Simulation summary

Calculations on Ag5AsSe6 (C2/m) with DFT (r2SCAN) yield a wavelength at the reflectance minimum of 600 nm and a reflectivity at the bottom of the spectral dip of 28 %. Calculations on Y6Ru5Au (Immm) with DFT (r2SCAN) yield a wavelength at the reflectance minimum of 410 nm and a reflectivity at the bottom of the spectral dip of 38 %. Calculations on NdNiO₂ (No. 123) with r2SCAN+U yield a wavelength at the reflectance minimum of 680 nm and a reflectivity at the bottom of the spectral dip of 16 %. Calculations on CuRu₅Y₆ (No. 71) with DFT (r2SCAN) yield a wavelength at the reflectance minimum of 410 nm and a reflectivity at the bottom of the spectral dip of 37 %. Calculations on As₂CaY₂ (No. 127) with DFT (r2SCAN) yield a wavelength at the reflectance minimum of 440 nm and a reflectivity at the bottom of the spectral dip of 31 %. With DFT (r2SCAN), we obtain for AuBa₄Pd (No. 123) a wavelength at the reflectance minimum of 470 nm and a reflectivity at the bottom of the spectral dip of 13 %. With DFT (r2SCAN), we obtain for Ba7Ru4O15Br2 (R-3m) a wavelength at the reflectance minimum of 700 nm and a reflectivity at the bottom of the spectral dip of 9 %. Calculations on molybdenum ditelluride (MoTe₂) (No. 31) with r2SCAN+rVV10 yield a wavelength at the reflectance minimum of 740 nm and a reflectivity at the bottom of the spectral dip of 38 %. With DFT (r2SCAN), we obtain for GeIn₇O₈Pt (No. 216) a wavelength at the reflectance minimum of 500 nm and a reflectivity at the bottom of the spectral dip of 22 %. Calculations on Al₄LaZn₂ (No. 65) with DFT (r2SCAN) yield a wavelength at the reflectance minimum of 390 nm and a reflectivity at the bottom of the spectral dip of 67 %. With DFT (r2SCAN), we obtain for LuNiAl (P-62m) a wavelength at the reflectance minimum of 670 nm and a reflectivity at the bottom of the spectral dip of 48 %. With DFT (r2SCAN), we obtain for BaPd₂Si (No. 194) a wavelength at the reflectance minimum of 550 nm and a reflectivity at the bottom of the spectral dip of 44 %. With DFT (r2SCAN), we obtain for AgFePd₂ (No. 123) a wavelength at the reflectance minimum of 660 nm and a reflectivity at the bottom of the spectral dip of 54 %. Calculations on IrLaSn₂ (No. 63) with DFT (r2SCAN) yield a wavelength at the reflectance minimum of 420 nm and a reflectivity at the bottom of the spectral dip of 38 %. Calculations on Ni₄RhZr (No. 216) with DFT (r2SCAN) yield a wavelength at the reflectance minimum of 420 nm and a reflectivity at the bottom of the spectral dip of 49 %. With DFT (r2SCAN), we obtain for Hf₄N₈Sc₃Ti (No. 166) a wavelength at the reflectance minimum of 460 nm and a reflectivity at the bottom of the spectral dip of 6 %. Calculations on ScPdAu (Cmcm) with DFT (r2SCAN) yield a wavelength at the reflectance minimum of 560 nm and a reflectivity at the bottom of the spectral dip of 39 %. With DFT (r2SCAN), we obtain for PdPt₄Si₃Sr₂ (No. 115) a wavelength at the reflectance minimum of 480 nm and a reflectivity at the bottom of the spectral dip of 46 %. With DFT (r2SCAN), we obtain for Al₅Ni₂TaTi₂ (No. 127) a wavelength at the reflectance minimum of 420 nm and a reflectivity at the bottom of the spectral dip of 41 %. Calculations on Hf₆O (No. 162) with DFT (r2SCAN) yield a wavelength at the reflectance minimum of 620 nm and a reflectivity at the bottom of the spectral dip of 50 %. With r2SCAN+rVV10, we obtain for CsTa4S8 (R-3m) a wavelength at the reflectance minimum of 450 nm and a reflectivity at the bottom of the spectral dip of 12 %. With DFT (r2SCAN), we obtain for CaAu2 (P63/mmc) a wavelength at the reflectance minimum of 710 nm and a reflectivity at the bottom of the spectral dip of 44 %. Calculations on La₂Pd₃Si₄Zn (No. 115) with DFT (r2SCAN) yield a wavelength at the reflectance minimum of 670 nm and a reflectivity at the bottom of the spectral dip of 46 %. With DFT (r2SCAN), we obtain for AgAuMgPd (No. 216) a wavelength at the reflectance minimum of 410 nm and a reflectivity at the bottom of the spectral dip of 46 %. With DFT (r2SCAN), we obtain for CuIrTi₂ (No. 63) a wavelength at the reflectance minimum of 460 nm and a reflectivity at the bottom of the spectral dip of 37 %. With DFT (r2SCAN), we obtain for CoGeLaSi₂ (No. 107) a wavelength at the reflectance minimum of 390 nm and a reflectivity at the bottom of the spectral dip of 47 %. Calculations on Au₂Zn₇ (No. 164) with DFT (r2SCAN) yield a wavelength at the reflectance minimum of 460 nm and a reflectivity at the bottom of the spectral dip of 73 %. With DFT (r2SCAN), we obtain for Y3CBi (P4/mbm) a wavelength at the reflectance minimum of 500 nm and a reflectivity at the bottom of the spectral dip of 29 %. With DFT (r2SCAN), we obtain for Hf6SiBi2 (P-62m) a wavelength at the reflectance minimum of 410 nm and a reflectivity at the bottom of the spectral dip of 34 %. With r2SCAN+rVV10, we obtain for AgBi₂Ca (No. 129) a wavelength at the reflectance minimum of 520 nm and a reflectivity at the bottom of the spectral dip of 27 %. With DFT (r2SCAN), we obtain for Ca₂Cu₄LaSi₄ (No. 71) a wavelength at the reflectance minimum of 520 nm and a reflectivity at the bottom of the spectral dip of 42 %. With r2SCAN+rVV10, we obtain for SrCaCuTe3 (Cmcm) a wavelength at the reflectance minimum of 680 nm and a reflectivity at the bottom of the spectral dip of 9 %.